{"compound": "TiAg6Al6", "space_group": "Immm", "method": "DFT (PBEsol)", "mean density of states in a window of roughly ±0.4 eV centred on EF [states/eV per atom]": 0.370}
{"compound": "AlCrRh4Ga2", "space_group": "P4/mmm", "system": "at 12 GPa", "method": "DFT (PBEsol)", "mean density of states in a window of roughly ±0.4 eV centred on EF [states/eV per atom]": 0.531, "maximum atom-resolved spin moment [μB]": 2.615}
{"compound": "C26H12Br4GaS14", "space_group": "P21/m", "system": "(001) biaxial strain, ε = +0.8%", "method": "DFT-LDA", "mean density of states in a window of roughly ±0.4 eV centred on EF [states/eV per atom]": 0.058}
{"compound": "Mn3IrRhSe8", "space_group": "Cm", "system": "at 4 GPa", "method": "r2SCAN meta-GGA", "remark": "not the ground state", "mean density of states in a window of roughly ±0.4 eV centred on EF [states/eV per atom]": 0.424, "spin polarisation of the electronic states near the Fermi level [%]": 24.02, "maximum atom-resolved spin moment [μB]": 3.886}
{"compound": "Hf3Ru4Ge4", "space_group": "Immm", "method": "r2SCAN meta-GGA", "mean density of states in a window of roughly ±0.4 eV centred on EF [states/eV per atom]": 0.599}
{"compound": "paramontroseite VO2", "method": "DFT (PBEsol)", "mean density of states in a window of roughly ±0.4 eV centred on EF [states/eV per atom]": 0.512, "spin polarisation of the electronic states near the Fermi level [%]": 85.89, "maximum atom-resolved spin moment [μB]": 0.772}
{"compound": "LaCoNb2O7Br", "space_group": "P4/mmm", "method": "r²SCAN+SOC", "mean density of states in a window of roughly ±0.4 eV centred on EF [states/eV per atom]": 0.238, "maximum atom-resolved spin moment [μB]": 2.634, "largest magnitude of the atomic orbital moment μL [μB]": 0.365}
{"compound": "Ni3Cu", "space_group": "Pmmn", "method": "DFT (PBEsol)", "mean density of states in a window of roughly ±0.4 eV centred on EF [states/eV per atom]": 1.486, "spin polarisation of the electronic states near the Fermi level [%]": -51.15, "maximum atom-resolved spin moment [μB]": 0.486}
{"compound": "V3S", "space_group": "I-42m", "method": "HSE06 hybrid DFT", "mean density of states in a window of roughly ±0.4 eV centred on EF [states/eV per atom]": 0.503}
{"compound": "ScNb2O6", "space_group": "P21", "system": "+2% uniaxial strain along [100]", "method": "HSE06 hybrid DFT", "mean density of states in a window of roughly ±0.4 eV centred on EF [states/eV per atom]": 0.216}
{"compound": "FeCoNi", "space_group": "Pnma", "method": "HSE06 hybrid DFT", "mean density of states in a window of roughly ±0.4 eV centred on EF [states/eV per atom]": 0.284, "spin polarisation of the electronic states near the Fermi level [%]": -23.37, "maximum atom-resolved spin moment [μB]": 3.398}
{"compound": "MnFeAu4Pd3", "space_group": "P-1", "system": "P-1-type order, 100% pairs of dissimilar atoms", "method": "r2SCAN meta-GGA", "mean density of states in a window of roughly ±0.4 eV centred on EF [states/eV per atom]": 0.480, "spin polarisation of the electronic states near the Fermi level [%]": -39.07, "maximum atom-resolved spin moment [μB]": 4.314, "energy relative to the Cm ordering [meV per atom]": 0.180}
{"compound": "IrSn", "space_group": "R-3m", "method": "SCAN", "mean density of states in a window of roughly ±0.4 eV centred on EF [states/eV per atom]": 0.563}
{"compound": "NiHf", "space_group": "P31m", "method": "HSE06 hybrid DFT", "mean density of states in a window of roughly ±0.4 eV centred on EF [states/eV per atom]": 0.595}
{"compound": "EuHg", "space_group": "Pm-3m", "system": "starting from the CsCl-type structure", "method": "r2SCAN meta-GGA", "mean density of states in a window of roughly ±0.4 eV centred on EF [states/eV per atom]": 2.611, "spin polarisation of the electronic states near the Fermi level [%]": 76.22, "maximum atom-resolved spin moment [μB]": 6.548}
{"compound": "Sn2V2SSe7", "space_group": "P3m1", "method": "rev-vdW-DF2", "mean density of states in a window of roughly ±0.4 eV centred on EF [states/eV per atom]": 0.612, "spin polarisation of the electronic states near the Fermi level [%]": -5.57, "maximum atom-resolved spin moment [μB]": 0.743}
{"compound": "NbPt4S6Se4", "space_group": "P3m1", "system": "+2.4% uniaxial strain along [11-20]", "method": "SCAN+rVV10", "mean density of states in a window of roughly ±0.4 eV centred on EF [states/eV per atom]": 0.203}
{"compound": "Al8SiCN4S2", "space_group": "Amm2", "method": "HSE06 hybrid DFT", "mean density of states in a window of roughly ±0.4 eV centred on EF [states/eV per atom]": 0.061}
{"compound": "MnRuZnGa", "space_group": "F-43m", "system": "moments at tetrahedral angles", "method": "WC", "mean density of states in a window of roughly ±0.4 eV centred on EF [states/eV per atom]": 0.745, "maximum atom-resolved spin moment [μB]": 3.016, "relative total energy (ferromagnetic start = 0) [meV per Mn atom]": 223.4}
{"compound": "La2CoGa8", "space_group": "P4/mmm", "system": "+2% uniaxial deformation along [100]", "method": "optB88-vdW", "mean density of states in a window of roughly ±0.4 eV centred on EF [states/eV per atom]": 0.437}
{"compound": "La6Bi3PTe2", "space_group": "C2/m", "system": "on the lattice of La6Bi3PSe2", "method": "HSE12", "mean density of states in a window of roughly ±0.4 eV centred on EF [states/eV per atom]": 0.268}
{"compound": "AgPAsN", "space_group": "C2", "system": "C2-type order, 50% pairs of dissimilar atoms", "method": "r2SCAN meta-GGA", "remark": "doubtful: the cells may differ in a second way, such as a distortion that only some of them made, so their differences needn't come from the stated change", "mean density of states in a window of roughly ±0.4 eV centred on EF [states/eV per atom]": 0.227, "energy relative to the I212121 ordering [meV per atom]": 108.4}
{"compound": "Sr12Ag2AlIn", "space_group": "Cmmm", "method": "r2SCAN meta-GGA", "mean density of states in a window of roughly ±0.4 eV centred on EF [states/eV per atom]": 0.901}
{"compound": "MnFe8Pd3", "space_group": "Pmmm", "method": "PBEsol+SOC", "mean density of states in a window of roughly ±0.4 eV centred on EF [states/eV per atom]": 0.930, "maximum atom-resolved spin moment [μB]": 3.364, "largest magnitude of the atomic orbital moment μL [μB]": 0.073}